First-principles data

1. monoclinic HfO2 [P21/c], silicon substitutional on hafnium complexed with a lutetium substitutional on hafnium, charge 0, spin 1/2, about C1 symmetry, nucleus: O with 3 Hf at 2.05 to 2.12 Å, 2.72 Å from the atom with the most spin: HSE06 (remark: a lower, rearranged state exists) ¹⁷O A-tensor eigenvalue of smallest magnitude -0.80 MHz, ¹⁷O principal hyperfine coupling constant (middle by magnitude) -0.91 MHz, principal component of A(¹⁷O) with the largest absolute value -9.06 MHz, core spin-polarisation contribution to A_iso(¹⁷O) 2.09 MHz